Calculated properties

r2SCAN meta-GGA predicts that the (117) surface of Sc4Zr2Ti3Al19 (Pmmm) has a surface energy of 1.44 J/m2. r2SCAN meta-GGA predicts that the (111) surface plane of CdZnP4 (P41, no. 76) (remark: may be polar) has a surface energy of 0.75 J/m2. r2SCAN meta-GGA gives the (120) surface plane of CsGaOF2 (Pbcm, no. 57) a surface energy of 0.21 J/m2. r²SCAN+U gives the (021) surface plane of cobalt oxyfluoride (CoOF) (Pmn21, no. 31) (remark: may be polar) a surface energy of 0.87 J/m2. r²SCAN+rVV10 predicts that the (001) surface plane of Na7Mg8CdOF23 (Pm, no. 6) has a surface energy of 0.80 J/m2. r²SCAN+rVV10 predicts that the (110) surface plane of KNbTe2 (P21/m, no. 11) has a surface energy of 0.41 J/m2. r2SCAN meta-GGA predicts that the (211) surface of MoCo2Zn (Fm-3m) has a surface energy of 2.74 J/m2. r²SCAN+rVV10 gives the (111) surface of Ba4Sb2Te (Pbam) a surface energy of 0.47 J/m2. r2SCAN meta-GGA predicts that the (071) surface plane of Mn4SiB4 (Immm, no. 71) has a surface energy of 2.08 J/m2. r2SCAN meta-GGA gives the (11-1) surface plane of Nb6O (C2/m, no. 12) a surface energy of 2.44 J/m2. r2SCAN meta-GGA predicts that the (116) surface plane of Ti3BeGe4Sb2 (P4/nmm, no. 129) has a surface energy of 1.07 J/m2. r2SCAN meta-GGA predicts that the (21-30) surface of CaPd4Al (P6/mmm) has a surface energy of 1.40 J/m2. r2SCAN meta-GGA gives the (010) surface plane of Mg16Sb8N23F (P1, no. 1) a surface energy of 1.29 J/m2. r2SCAN meta-GGA gives the (11-20) surface plane of SrLa3Al2Ir2O12 (R-3, no. 148) a surface energy of 1.52 J/m2. r2SCAN meta-GGA predicts that the (001) surface plane of Al2W3N6 (Cm, no. 8) (remark: may be polar) has a surface energy of 2.01 J/m2. r²SCAN+rVV10 predicts that the (01-2) surface plane of Cs12Ag5BiCuV5Te24 (P1, no. 1) (remark: perhaps lowered by a distortion) has a surface energy of 0.22 J/m2. r²SCAN+rVV10 predicts that the (100) surface plane of NaSiSe2 (P2/m, no. 10) has a surface energy of 0.30 J/m2. r2SCAN meta-GGA gives the (130) surface plane of Ti3SnO (Cmcm, no. 63) a surface energy of 1.16 J/m2. r²SCAN+rVV10 predicts that the (010) surface plane of LiNb2S4 (Pnnm, no. 58) has a surface energy of 0.46 J/m2. r2SCAN meta-GGA gives the (111) surface of ScTi2N3 (P4/nmm) a surface energy of 1.51 J/m2. r2SCAN meta-GGA gives the (14-50) surface plane of Ga3Al4SbAs6 (R3, no. 146) a surface energy of 0.76 J/m2. r2SCAN meta-GGA predicts that the (0001) surface of Ga2O3 (P63/mmc) has a surface energy of 1.36 J/m2. r²SCAN+rVV10 gives the (10-10) surface plane of RaNbO3 (P63/mmc, no. 194) a surface energy of 1.20 J/m2. r2SCAN meta-GGA predicts that the (111) surface plane of Li3Cd2Zn2NbS8 (P-4, no. 81) has a surface energy of 0.47 J/m2. r2SCAN meta-GGA gives the (221) surface plane of IrInP6 (Pn-3, no. 201) a surface energy of 0.92 J/m2. r²SCAN+rVV10 gives the (051) surface plane of Cu2Hg2CdBe3Al2Te10 (C2, no. 5) a surface energy of 0.49 J/m2. r2SCAN meta-GGA gives the (10-14) surface of Cd3(CO3)2 (R-3c) a surface energy of 0.14 J/m2. r2SCAN meta-GGA predicts that the (102) surface plane of SnGe3 (P-4m2, no. 115) has a surface energy of 0.94 J/m2. r2SCAN meta-GGA predicts that the (21-31) surface plane of Fe8Ga (R-3, no. 148) has a surface energy of 2.41 J/m2. r2SCAN meta-GGA predicts that the (30-31) surface of Ho3Cu3AlSi2 (P-62m) has a surface energy of 1.51 J/m2. r²SCAN+rVV10 gives the (2-11) surface plane of ZrGe8Si3Se24 (P1, no. 1) a surface energy of 0.53 J/m2. r2SCAN meta-GGA gives the (01-11) surface of Sc7Ta8N16 (P-3m1) a surface energy of 2.26 J/m2.